When NbTiCSi (R3m) is calculated with r²SCAN, the enthalpy of formation is -0.63 eV per atom.